Q: What does r2SCAN+rVV10+SOC give for SeS₂ (space group C2) (P1-ordered, unlike-pair fraction 33%) (remark: doubtful: it includes the strain energy of another functional's geometry)?
A: The energy relative to the C2 ordering with 67% unlike pairs is -10.46 meV per atom.